{"formula": "HfSiO4", "sg": "I41/amd", "case": "V migration by the interstitial mechanism, path: the lowest for long-range travel along one line, charge +2", "xc": "DFT (r2SCAN)", "remark": "the supercell may bias an open shell's anisotropy; not checked against measurements", "migration barrier at a hydrostatic volume change of -1.5% [eV]": 1.098, "migration barrier at a hydrostatic volume change of +1.5% [eV]": 0.995, "migration barrier at -2% biaxial strain in the (001) plane [eV]": 1.290, "migration barrier at +2% biaxial strain in the (001) plane [eV]": 0.790, "migration barrier at -1% strain under uniaxial stress along [100] in the most favourable orientation [eV]": 1.151, "migration barrier at +1% strain under uniaxial stress along [100] in the most favourable orientation [eV]": 1.028}
{"formula": "amorphous In-Ga-Zn-O (In:Ga:Zn = 1:2:1)", "case": "O atom (bonded to 2 Ga and 1 Zn; 2.96 Å from the defect) at an O vacancy (charge 0; the missing O was bonded to 1 In and 2 Zn; nearest metals Zn at 1.6 Å, In at 1.6 Å, Zn at 1.9 Å, Ga at 3.4 Å and Ga at 3.6 Å)", "xc": "DFT (r2SCAN)", "remark": "not checked against measurements; a learned potential made the glass; with the core hole its sign may differ", "initial-state O 1s binding-energy shift (relative to its element's mean in the defect-free film) [eV]": 0.70, "initial-state O 1s binding-energy shift (relative to the same atom without the defect) [eV]": -0.03}
{"formula": "CH₃CH(CH₃)OH* dissociation to CH₃CH(CH₂)OH* + H* on CH₂CHCH₂/Rh(111) with 3.0 CH₂CHCH₂ species/nm²", "case": "1.01 nm² surface supercell", "xc": "r2SCAN+rVV10//rev-vdW-DF2", "remark": "the same calculation in rev-vdW-DF2 missed its lab check on clean surfaces' barriers; the slab's lower magnetic state isn't used", "activation barrier from the adsorbed reactant [eV]": 0.79}
{"formula": "zinc-blende gallium monophosphide", "sg": "F-43m", "case": "vacancy–Si complex (V_Ga–Si_Ga), charge -1, spin 1/2, about C1 symmetry, nucleus: P with 3 Ga at 2.32 to 2.34 Å, 3.6 Å from the atom with the most spin", "xc": "DD-PBE0 on HSE06 geometries", "remark": "the isotropic part lacks core polarization", "isotropic ³¹P hyperfine coupling a [MHz]": 161, "axial ³¹P hyperfine coupling b (A∥ = a + 2b) [MHz]": 27.4}
{"formula": "InGaZnO₄ in a low-density amorphous state at 5.53 g/cm³", "case": "O atom (neighbours Ga at 1.86 Å (which has 4 O), In at 2.10 Å (4 O), In at 2.14 Å (5 O)), pristine, quenched model 6, 1 eV broadening, energies calibrated against the measured ZnO peak", "xc": "r2SCAN with half a core hole", "remark": "not checked against measurements; a learned potential made the glass", "peak cross-section of the O K-edge absorption (the only peak) [Mb]": 1.26}
{"formula": "an extra He atom in amorphous WN", "case": "mean over cells, no tunneling", "xc": "RPBE + harmonic transition-state theory on rescaled r2SCAN geometries and vibrations", "remark": "not checked against measurements; for H in metallic glasses such barriers are mostly above the measured ones; a learned potential made the glass; may be off by several orders of magnitude", "log10 of the diffusivity in m²/s (25 °C)": -55.5, "log10 of the diffusivity in m²/s (100 °C)": -45.7, "log10 of the diffusivity in m²/s (400 °C)": -28.2}
{"formula": "CH₃CH₂OH on Ru(0001) with 3.1 Me-amd nm⁻² preadsorbed", "case": "1.59 nm² cell, Me-amd: N,N'-dimethylacetamidinate", "xc": "r2SCAN+rVV10//rev-vdW-DF2", "remark": "the same calculation in rev-vdW-DF2 missed its lab check on clean surfaces", "adsorption energy (negative if bound) [eV]": -0.59}
{"formula": "short-circuited RuAl(110)/wurtzite AlN(0001)/RuAl(110) capacitor", "case": "8 cation planes thick, CsCl-type RuAl strained to fit the film, abrupt single-domain model, polarized from bottom to top, with one N moved from the film's outermost layer into the electrode at the top interface, one per 83 Å², neutral cell, planes counted from the interface that the polarization points away from", "xc": "r2SCAN+rVV10", "remark": "not checked against measurements; the electrode is strained by up to 6.2%; an electrode reconstructed", "out-of-plane polar cation-anion offset in cation plane 7 [Å]": 0.57, "out-of-plane polar cation-anion offset in cation plane 8 [Å]": 0.72}
{"formula": "zinc-blende gallium monoarsenide", "sg": "F-43m", "case": "vacancy–Si complex (V_As–Si_As), charge +2, Cs symmetry, local vibrational mode: the highest of 3, mainly a stretch of Ga-Si", "xc": "DFT (r2SCAN)", "share of the mode's kinetic energy (on the defect's Si)": 0.79, "share of the mode's kinetic energy (on a Ga 2.33 Å from the defect's Si)": 0.13, "share of the mode's kinetic energy (on a Ga 2.36 Å from the defect's Si, the higher in share of 2 such)": 0.03, "share of the mode's kinetic energy (on a Ga 2.36 Å from the defect's Si, the lower in share of 2 such)": 0.03, "angle of the motion from a ⟨100⟩ direction (for the defect's Si) [degrees]": 17}
{"formula": "amorphous Ga2O3", "case": "O atom (bonded to 3 Ga; 3.33 Å from the defect) at interstitial H (charge -1; as a hydroxyl; nearest metals Ga at 2.4 Å, Ga at 2.6 Å, Ga at 3.0 Å, Ga at 3.4 Å and Ga at 3.4 Å)", "xc": "DFT (r2SCAN)", "remark": "such values missed their lab check; a learned potential made the glass; metals trap two of the electrons; includes a lasting rearrangement of the glass", "quadrupole coupling C_Q of ¹⁷O [MHz]": 4.07, "field-gradient asymmetry η": 0.64}
{"formula": "aluminium oxide", "sg": "R-3c", "case": "(01-12) cleavage through a layer of substitutional Ca on Al sites, corundum-type structure, 2.05 Ca per nm² or 1 per 2 primitive cells of the plane, neutral cell, cut between atomic planes 1.35 Å apart, with O outermost on both sides", "xc": "DFT (r2SCAN)", "traction (at a rigid opening of 2.2 Å) [GPa]": 3.76}
{"formula": "MoF₅* dissociation to MoF₄* + F* on CO/Mo(110) with 10.7 CO species/nm²", "case": "1.12 nm² surface supercell", "xc": "harmonic transition-state theory on rev-vdW-DF2", "remark": "this method missed its lab check on clean surfaces' barriers; any barrier to entering the layer is left out; may be too fast, as any rise to the separated fragments isn't counted", "log10 of the reaction probability per collision from the gas (300 °C, if the layer doesn't block it)": 0.0}
{"formula": "magnesium monoxide", "sg": "Fm-3m", "case": "Sc–Li complex (Sc_Mg–Li_Mg), charge +1, spin 1/2, about Cs symmetry, nucleus: O with 6 Mg at 2.08 to 2.14 Å, 2.93 Å from the atom with the most spin, mean of 2 alike", "xc": "r2SCAN on HSE06 geometries", "remark": "HSE06, which gave the structure, may spread the hole too far; in a test radical the isotropic part was over 25% off the all-electron value", "isotropic ¹⁷O hyperfine coupling a [MHz]": -4.81, "axial ¹⁷O hyperfine coupling b (A∥ = a + 2b) [MHz]": -7.71}
{"formula": "amorphous Ta₂O₅ with 4.7×10¹⁴ OH/cm²", "case": "reaction O-Zr(NEtMe)3* + H2O → O-Zr(NEtMe)2(OH)* + HNEtMe (co-reactant's ligand exchange; following O-H* + Zr(NEtMe)4 → O-Zr(NEtMe)3* + HNEtMe; the grafted Zr is bonded to one O and one OH of the surface), surface cell area 1.27 nm²", "xc": "ωB97M-V//r2SCAN+rVV10", "remark": "r2SCAN+rVV10 missed its lab check on barriers; a barrierless path may exist; a higher saddle may lie on the way; a lower path may exist; one patch of a glass that a learned potential made; other bonds change too; the saddle covers only a later part of the step; the saddle covers only part of the step", "reverse barrier (from the adsorbed products) [eV]": 0.19}
{"formula": "non-crystalline Ga-Zn oxide of metal composition Ga:Zn = 1:1", "case": "Zn atom (bonded to 4 O; 3.26 Å from the defect) at an O vacancy with one H 2.4 Å away (charge -1; as H on metal; the missing O was bonded to 1 Ga and 2 Zn; the metals nearest to the vacant site are Ga at 1.4 Å, Zn at 1.6 Å, Zn at 1.7 Å, Ga at 3.3 Å and Ga at 3.4 Å)", "xc": "DFT (r2SCAN)", "remark": "not checked against measurements; a learned potential made the glass; metals trap two of the electrons; without the cell's charged background, about 0.2 eV higher per unit of positive charge; with the core hole its sign may differ", "initial-state Zn 1s binding-energy shift (relative to its element's mean in the defect-free film) [eV]": 0.05, "initial-state Zn 1s binding-energy shift (relative to the same atom without the defect) [eV]": 0.01}
{"formula": "non-crystalline In-Zn oxide of metal composition In:Zn = 1:5", "case": "In atom (bonded to 6 O; 3.76 Å from the defect) at an O vacancy holding one H (charge +1; as H on metal; the missing O was bonded to 1 In and 3 Zn; nearest metals Zn at 2.1 Å, Zn at 2.2 Å, Zn at 2.4 Å, In at 2.4 Å and Zn at 3.1 Å)", "xc": "LAK on r2SCAN geometries", "remark": "such values missed their lab check, which had only other elements; a learned potential made the glass", "quadrupole coupling C_Q of ¹¹⁵In [MHz]": -235}